Computed values

## amorphous phase of In-Ga-Zn-O with 10:1:1 cation stoichiometry, O atom (neighbours Ga at 1.81 Å (which has 3 O), In at 2.11 Å (6 O), In at 2.15 Å (6 O); 3.21 Å from the defect) at an O vacancy (charge +1; the missing O was bonded to 2 In and 1 Ga; nearest metals Ga at 2.0 Å, In at 2.3 Å, In at 2.7 Å, Zn at 3.6 Å and Ga at 3.8 Å)
LAK on r²SCAN geometries results
remark: a learned potential made the glass; this form is never the stable one in HSE06
net s spin on the atom (in its PAW sphere): 0.007 electrons
net p spin on the atom (in its PAW sphere): 0.066 electrons

## aqueous conversion of [Sn(NH2OH)(OH)4(H2O)] (distorted octahedral, singlet, ligand bound by 1 amine N, protonated at O on N) to [Sn(NH2OH)(OH)4] (trigonal bipyramidal, singlet, ligand bound by 1 amine N, protonated at O on N), balanced by liquid water; ligand, in any protonation state: hydroxylamine
LC-ωPBE-D3(BJ)/SMD//B3LYP-D4 with no outer waters results
remark: not checked against measurements
standard Gibbs energy change at 25 °C: 5.3 kJ/mol

## Ir6 cluster on Co(0001), most stable of the structures adsorbed flat
RPBE results
shortest Ir-Ir distance within the cluster: 2.58 Å
shortest distance to a surface Co atom: 2.47 Å
net Bader charge on the cluster: -1.55 e
net Hirshfeld spin moment on the cluster: 4.5 μB
adhesion energy against the free cluster frozen in this shape (positive if bound): 14.00 eV

## the second intermediate in the aqueous cleavage of the Si-O bond of Si(OH)F2-OSiH3 (a cluster model of SiO2) by acid hydrolysis with H3O⁺, 3 further explicit waters, etchant at 1 mol/L, associative path; at this point: adduct
B3LYP-D4/C-PCM results
Si-O distance (bond to the leaving group): 1.867 Å

## O interstitial in amorphous In-Ga-Zn-O (In:Ga:Zn = 3:1:2), site with a peroxide configuration at q = 0, one O bonded to two In (2.15, 2.17 Å), the other to Zn (2.00 Å) and In (2.26 Å), EF at the CBM, referenced to ½O2
HSE06 (relaxed in HSE06) results
remark: a learned potential made the glass; not checked against measurements, and a related check on crystals missed; one site in one model
formation energy (charge 0): 1.20 eV
formation energy (charge -1): 0.55 eV
formation energy (charge -2): -0.63 eV

## bare Cu(111), reaction HfCp(NMe2)3 → C11H22HfN3* + H* (by C-H scission; HfCp(NMe2)3 = (cyclopentadienyl)tris(dimethylamido)hafnium) at a full inhibitor layer of acetylacetone (enol) (bound by Hacac → C5H7O2* + ½ H2; 2.7 per nm²), 1.48 nm² cell
optB88-vdW//r²SCAN+rVV10 results
remark: not checked against measurements; a product has no bond to the surface, and might desorb; the inhibitors move aside, over an unknown barrier
reaction energy (from the separated reactants to the adsorbed products): 0.07 eV

## p(2×2) asymmetric-dimer reconstruction of clean Si(100), Cl atom (bonded to B; one of 3 alike) of intact adsorbed BCl3, areal coverage of 0.85 per square nanometer
PBEsol ΔSCF on r²SCAN+rVV10 geometries results
remark: not checked against measurements; at best metastable, as a reacted form is lower
core-level Cl 2p3/2 binding-energy shift (relative to Cl bonded to B in gaseous BCl3): -3.59 eV

## perovskite LaScO3, (111) film at 0% biaxial strain, space group P21/c
LDA results
remark: not checked against measurements; functionals give different space groups
computed band gap: 3.9 eV

## (Mg, Ta)-codoped w-AlN with Mg on 25% and Ta on 12.5% of cation sites, no applied stress, one SQS realization with cell contents Al30Mg12Ta6N48
r²SCAN+rVV10 results
mean Born effective charge of Al (perpendicular to c): 2.63 e
mean Born effective charge of Al (along c): 2.73 e
mean Born effective charge of Ta (perpendicular to c): 3.75 e
mean Born effective charge of Ta (along c): 4.47 e
mean Born effective charge of Mg (perpendicular to c): 1.82 e
mean Born effective charge of Mg (along c): 2.03 e

## NH2/NH-terminated amorphous Si3N4 (4.3 NH2/nm², 4.3 NH/nm²), reaction [C5H9O2]* + Mo(CO)6 → [C5H9O2]Mo(CO)5* + CO at a full inhibitor layer of pivalic acid (bound by tBuCOOH + NH2* → C5H9O2* + NH3; 3.4 per nm²), less one molecule per cell,, 1.16 nm² periodic slab, gas held at 10 Pa
transition-state theory on optB88-vdW//r²SCAN+rVV10 results
remark: not checked against measurements; its edge-sharing tetrahedra may be unusually reactive; one patch of a glass that a learned potential made; the slab has a lower form; with estimated vibrations
log10 of the net rate per site in s⁻¹, ignoring competing reactions (150 °C): -7.8
log10 of the net rate per site in s⁻¹, ignoring competing reactions (250 °C): -6.3
log10 of the net rate per site in s⁻¹, ignoring competing reactions (350 °C): -5.3

## ruthenium in place of an nickel atom in amorphous Ni50Ta50, averaged over the different sites
PBEsol on r²SCAN geometries results
remark: not checked against measurements; a learned potential made the glass; only 2 sites gave a value
substitution energy (against bulk Ru and bulk Ni): 0.23 eV

## amorphous In-Ga-Zn oxide (In:Ga:Zn = 2:1:2), Zn atom (bonded to 4 O at 1.89 to 1.99 Å), defect-free, quenched sample 4
r²SCAN with semicore states results
remark: such values missed their lab check; a learned potential made the glass
quadrupole coupling C_Q of ⁶⁷Zn: 21.8 MHz

## Au adatom on free-standing monolayer 2H-WSe2
r²SCAN+rVV10 results
remark: such values missed their lab check
transition level above valence band (+1/0): 0.00 eV
transition level below conduction band (+1/0): 1.71 eV
transition level relative to the vacuum level (+1/0): -5.35 eV
transition level above valence band (0/-1): 1.38 eV
transition level below conduction band (0/-1): 0.32 eV
transition level relative to the vacuum level (0/-1): -3.96 eV

## a free-standing (0001) film of 4 cation layers cut from layered hexagonal (P63/mmc) GaN, indexed on a 3.3 × 3.3 × 4.7 Å cell, bare
LDA on r²SCAN+rVV10 geometries results
remark: not checked against measurements
surface energy (mean of both faces): 0.5 J/m2
energy relative to the bulk wurtzite (P63mc) phase: 643.4 meV per cation
energy of the crystal that it was cut from relative to the bulk wurtzite (P63mc) phase: 486.9 meV per cation
magnitude of the difference between its faces' vacuum levels: 0.03 eV

## gas-phase reaction Rh(acac)3 + NH3 → Rh(NH2)(acac)2 + Hacac, acac: acetylacetonato
ωB97M-V//PBE0-D3(BJ) results
remark: not checked against measurements; the saddle lies below the separated products; a lower saddle may have been missed; the barrier from the reactants' complex may be much higher
activation enthalpy at 298 K (one step, from separated reactants): 103.1 kJ/mol
Gibbs energy of activation at 298 K and 1 bar (one step, from separated reactants): 144 kJ/mol
Gibbs energy of activation at 500 K and 1 bar (one step, from separated reactants): 172 kJ/mol
Gibbs energy of activation at 700 K and 1 bar (one step, from separated reactants): 199 kJ/mol

## OH-terminated m-ZrO2(-111) (4.5 bridging OH nm⁻²), Si atom (in SiH2; bonded to 2 H, and to 2 O of the surface) of reacted SiH2Cl2 (split into SiH2 (on O) and 2 × Cl (on Zr)), areal coverage of 0.75 per square nanometer
PBEsol ΔSCF on r²SCAN+rVV10 geometries results
remark: its lab check passed, but had no case like this; other products may be lower
core-level Si 2p3/2 binding energy (from the vacuum level of the adsorbate-free surface, calibrated to one measured line): 106.20 eV

## substrate-free HfO2 film 6 cation layers thick, cut parallel to the (110) plane of the tetragonal P42/nmc crystal, indexing cell: 3.6 × 3.6 × 5.2 Å, adsorbate: O (as peroxide), coverage per face: 2 O per 26 Å² cell
HSE06 on r²SCAN+rVV10 geometries results
remark: not checked against measurements; the k-mesh can miss a band edge
ionisation energy (mean of both faces): 8.07 eV
electron affinity (mean of both faces): 3.15 eV
computed band gap (counting any surface states): 4.9 eV

## GeNb3S6 [P63/mcm], r2SCAN structure
HSE06 results
product ρλ of resistivity and mean free path (constant mean free path, along a): 24.2 ×10⁻¹⁶ Ω m²
product ρλ of resistivity and mean free path (constant mean free path, along c): 391 ×10⁻¹⁶ Ω m²
product ρλ of resistivity and mean free path (constant mean free path, from the conductivity's mean over directions): 35.2 ×10⁻¹⁶ Ω m²

## bare Mo(110), ordered monolayer of the thiol C12H26S (R-SH → RS* + ½ H2, R = dodecyl), 3.58 molecules per nm², 1 per cell
r²SCAN+rVV10 on rev-vdW-DF2 geometries results
remark: not checked against measurements
reaction energy per molecule (from the uncoated surface and the gas, negative if favourable): -3.62 eV
work function of the uncoated surface: 4.76 eV

## Si3H8(ads) on Si-terminated MoSi2(112), tetragonal phase
rev-vdW-DF2 results
Si-H bond length within the adsorbate: 1.50 Å
Si-Si bond length within the adsorbate: 2.35 Å

## gaseous RhOI2⁺, triplet, rearranged, cation of: diiodooxorhodium
ωB97X-D3(BJ) results
lowest Hirshfeld spin population on one I atom: -0.01
highest Hirshfeld spin population on one I atom: 0.03

## interstitial B in a stack of orthorhombic Hf0.5Zr0.5O2 between TiN(111) electrodes with 5.6 more O per nm², 1.6 Å from the outermost electrode layer at interface 1, areal density 6.3×10¹³ cm⁻²
PBEsol results
remark: one site in one model; the defect moves or rebonds away from this site; not checked against measurements
formation energy at the electrode's Fermi level (against α-rhombohedral B): 1.04 eV

## pristine anatase TiO2(101), ordered monolayer of the sulfonic acid C8H18O3S (R-SO3H → RSO3* + H*, R = octyl, H* on a surface anion), 3.45 molecules/nm², 2 per cell
optB88-vdW on rev-vdW-DF2 geometries results
remark: not checked against measurements
reaction energy per molecule (from the uncoated surface and the gas, negative if favourable): -2.77 eV

## F-43m 3C-SiC with 0.926% Ga occupancy of the Si site (4.5×10²⁰ cm⁻³), regularly spaced neutral dopants, constrained to the pristine r2SCAN cell, no SO coupling
LAK on r²SCAN geometries results
remark: not checked against measurements
Fermi level below the valence band edge (undoped host with as many holes in jellium): 0.068 eV

## one Y atom on unsupported monolayer h-BN with a four-atom pore (one B and its three neighbours missing), saddle-point geometry for through-sheet diffusion
r²SCAN+rVV10 results
deformation energy of the sheet: 0.51 eV

## bimolecular oxidative-addition reaction between RhCl(PF3)2(g) and CH3CH2I(g) producing Rh(C2H5)ClI(PF3)2(g)
ωB97M-V//ωB97X-D3(BJ) results
remark: this method missed its lab check on transition metals' reaction enthalpies
reaction enthalpy at 298 K: -85.2 kJ/mol
Gibbs energy of reaction at 100 °C and 1 bar: -14.5 kJ/mol
Gibbs energy of reaction at 200 °C and 1 bar: 4.7 kJ/mol
Gibbs energy of reaction at 300 °C and 1 bar: 23.7 kJ/mol
Gibbs energy of reaction at 400 °C and 1 bar: 42.5 kJ/mol

## α-cristobalite SiO2(101) surface with a single-silanol density of 4.9 nm⁻², reaction O-Si(SiCl3)Cl2* + H2O → O-Si(SiCl3)Cl(OH)* + HCl (co-reactant's ligand exchange; following O-H* + Si2Cl6 → O-Si(SiCl3)Cl2* + HCl; the grafted Si is bonded to one O of the surface; SiCl3 = trichlorosilyl), 1.63 nm² surface cell
RPBE//r²SCAN+rVV10 results
remark: r2SCAN+rVV10 missed its lab check on barriers
activation barrier (from the adsorbed state): 0.47 eV
transition-state energy (relative to the separated reactants): 0.28 eV
reverse barrier (from the adsorbed products): 0.59 eV

## H2S adsorbed on bare Pt(111), coverage 0.94 per nm², intact
vdW-DF2 results
shortest bond from adsorbate S to surface Pt: 2.41 Å

## amorphous gallium-zinc oxide (1:2 Ga:Zn), O atom (bonded to 1 Ga and 3 Zn; 2.92 Å from the defect) at interstitial H (charge -1; as H on metal; nearest metals Zn at 1.6 Å, Zn at 1.6 Å, Zn at 2.6 Å, Zn at 2.8 Å and Zn at 3.5 Å)
r²SCAN results
remark: such values missed their lab check; a learned potential made the glass; usually not the lowest form at this charge; includes a lasting rearrangement of the glass; the sign means little, as η is near 1
quadrupole coupling C_Q of ¹⁷O: -2.73 MHz
field-gradient asymmetry η: 1

## vacuum-separated Hf0.5Zr0.5O2 (110) slab containing 8 cation planes and constructed from the non-centrosymmetric orthorhombic structure (space group Pca2_1), polarized along c, alternating planes of hafnium and zirconium, 1 oxygen per 37 Å² of each face exchanged one-to-one for NH
r²SCAN+rVV10 results
remark: not checked against measurements
surface stress along the cell's 5.06 Å edge (positive if tensile): -3.02 N/m
surface stress perpendicular to the cell's 5.06 Å edge (positive if tensile): 0.50 N/m
magnitude of the shear surface stress along the cell's 5.06 Å edge: 0.02 N/m

## dissociative ionization of gaseous Al(SiH3)Cl2 by electron impact to give AlCl2 + SiH3⁺ + 2 e⁻
r²SCAN-D4//ωB97X-D3(BJ) results
remark: not checked against measurements
thermochemical threshold energy at 0 K: 11.12 eV

## gas-phase dissociation MoO2(OiPr) → MoO(OiPr) + O
r²SCAN-D4//ωB97X-D3(BJ) results
remark: not checked against measurements
bond dissociation energy at 0 K: 6.58 eV